Calculated properties

1. BaNiCuP2 (space group I-4m2): r2SCAN unscreened plasma energy of free electrons 4.44 eV, least unscreened plasma energy over polarisations 2.96 eV, lowest plasmon 13.07 eV, sunlight absorbed by an opaque piece 49 %, daylight through a 10 nm film 56 %, width of hyperbolic range 0.00 eV
2. RhZnSn (space group #129): r2SCAN unscreened plasma energy of free electrons 5.89 eV, least unscreened plasma energy over polarisations 5.66 eV, lowest plasmon 15.62 eV, plasmonic quality −ε1/ε2 at 633 nm 0.31, sunlight absorbed by an opaque piece 40 %, daylight through a 10 nm film 47 %
3. ZrCu5Al7 (space group #44): r2SCAN unscreened plasma energy of free electrons 4.19 eV, least unscreened plasma energy over polarisations 3.57 eV, lowest plasmon 16.66 eV, sunlight absorbed by an opaque piece 38 %, daylight through a 10 nm film 15 %, width of hyperbolic range 0.00 eV
4. SrMo6Te6 (space group P-6): r2SCAN+rVV10 unscreened plasma energy of free electrons 1.63 eV, least unscreened plasma energy over polarisations 0.27 eV, lowest plasmon 0.65 eV, interband onset 1.15 eV, width of clear window above plasmon 0.50 eV, sunlight absorbed by an opaque piece 58 %
5. TaV2W2 (space group R-3m): r2SCAN unscreened plasma energy of free electrons 5.47 eV, least unscreened plasma energy over polarisations 5.37 eV, lowest plasmon 10.79 eV, plasmonic quality −ε1/ε2 at 633 nm 0.04, sunlight absorbed by an opaque piece 36 %, daylight through a 10 nm film 18 %
6. Nb5Ir7 (space group #25): r2SCAN unscreened plasma energy of free electrons 4.92 eV, least unscreened plasma energy over polarisations 3.09 eV, lowest plasmon 13.37 eV, sunlight absorbed by an opaque piece 35 %, daylight through a 10 nm film 15 %, width of hyperbolic range 0.00 eV
7. Y2Rh2Sb (space group #71): r2SCAN unscreened plasma energy of free electrons 3.67 eV, least unscreened plasma energy over polarisations 2.53 eV, lowest plasmon 13.39 eV, sunlight absorbed by an opaque piece 48 %, daylight through a 10 nm film 25 %, width of hyperbolic range 0.11 eV
8. NbNi6Ga (space group P-6m2): r2SCAN unscreened plasma energy of free electrons 2.19 eV, least unscreened plasma energy over polarisations 1.79 eV, lowest plasmon 16.23 eV, plasmonic quality −ε1/ε2 at 633 nm 0.08, sunlight absorbed by an opaque piece 37 %, daylight through a 10 nm film 13 %
9. Ta3SbS8 (space group #186): r2SCAN unscreened plasma energy of free electrons 2.54 eV, least unscreened plasma energy over polarisations 0.66 eV, lowest plasmon 1.12 eV, width of clear window above plasmon 0.00 eV, sunlight absorbed by an opaque piece 63 %, daylight through a 10 nm film 46 %
10. BaNiAgP (space group #129): r2SCAN unscreened plasma energy of free electrons 4.20 eV, least unscreened plasma energy over polarisations 1.69 eV, lowest plasmon 10.60 eV, plasmonic quality −ε1/ε2 at 633 nm 0.14, sunlight absorbed by an opaque piece 45 %, daylight through a 10 nm film 43 %
11. CrFe2Ir (space group I-4m2): r2SCAN unscreened plasma energy of free electrons 4.12 eV, least unscreened plasma energy over polarisations 3.81 eV, lowest plasmon 19.40 eV, sunlight absorbed by an opaque piece 39 %, daylight through a 10 nm film 12 %, width of hyperbolic range 0.00 eV
12. BaCd (space group #221): r2SCAN unscreened plasma energy of free electrons 4.60 eV, lowest plasmon 7.73 eV, plasmonic quality −ε1/ε2 at 633 nm 0.16, sunlight absorbed by an opaque piece 38 %, daylight through a 10 nm film 34 %, mean interband ε2 from 800 to 2500 nm 21
13. FeRhAl2 (space group #139): r2SCAN unscreened plasma energy of free electrons 3.76 eV, least unscreened plasma energy over polarisations 3.55 eV, lowest plasmon 19.88 eV, plasmonic quality −ε1/ε2 at 633 nm 0.22, sunlight absorbed by an opaque piece 45 %, daylight through a 10 nm film 26 %
14. YMgSi2 (space group #141): r2SCAN unscreened plasma energy of free electrons 3.09 eV, least unscreened plasma energy over polarisations 1.84 eV, lowest plasmon 15.25 eV, sunlight absorbed by an opaque piece 43 %, daylight through a 10 nm film 23 %, width of hyperbolic range 0.00 eV
15. LiTl (space group Cmce): r2SCAN unscreened plasma energy of free electrons 3.37 eV, least unscreened plasma energy over polarisations 3.12 eV, lowest plasmon 10.03 eV, plasmonic quality −ε1/ε2 at 633 nm 0.82, sunlight absorbed by an opaque piece 26 %, daylight through a 10 nm film 21 %
16. CaRhSi4 (space group #12): r2SCAN unscreened plasma energy of free electrons 3.77 eV, least unscreened plasma energy over polarisations 2.93 eV, lowest plasmon 17.05 eV, sunlight absorbed by an opaque piece 47 %, daylight through a 10 nm film 23 %, width of hyperbolic range 0.00 eV